* molybdenite (MoS₂) in P6₃/mmc, O–Cl defect pair (OS–ClS), 2H polytype, at the measured lattice, charge 0, Cs symmetry, local vibrational mode: the 2nd highest of 3: r2SCAN fractional contribution of the defect's oxygen atom to the kinetic energy of the mode 0.84, higher of the kinetic energy distribution (KED) fractions for the 2 molybdenum atoms 2.06 Å from the defect's oxygen 0.05, lesser of the fractional contributions to the mode kinetic energy from the 2 Mo neighbours 2.06 Å away from the O of the defect 0.05, angle between the c axis and the displacement of the defect O atom 56 °
* short-circuited capacitor of tetragonal P4mm BaTiO₃ (001) between a SrO-terminated SrRuO₃(001) bottom electrode and a SrO-terminated SrMoO₃(001) top electrode, 17 cation planes thick, ending in TiO2, cubic perovskite SrRuO3 and cubic perovskite SrMoO3 strained to fit the film, abrupt single-domain model, polarized away from the top interface, planes counted from the interface that the polarization points away from: r²SCAN+rVV10 (remark: not checked against measurements) out-of-plane polar displacement of cations relative to anions in cation layer 13 0.13 angstrom, out-of-plane polar displacement of cations relative to anions in cation layer 14 0.11 angstrom, out-of-plane polar displacement of cations relative to anions in cation layer 15 0.13 angstrom, out-of-plane polar displacement of cations relative to anions in cation layer 16 0.12 angstrom, out-of-plane polar displacement of cations relative to anions in cation layer 17 0.09 angstrom
* 24-formula-unit anatase TiO₂ cell containing 2 Ga_Ti and 1 oxygen vacancy (V_O), most stable configuration found, stress-free, Pm symmetry: DD-PBE0 on r²SCAN+rVV10 geometries (remark: not checked against measurements) calculated band-gap energy 3.76 eV
* hexagonal MoC in P-6m2, La incorporated on the Mo sublattice (LaMo): PBEsol on r²SCAN geometries (remark: not checked against measurements) dissolution energy of La with elemental bulk La and Mo as reference states 6.02 eV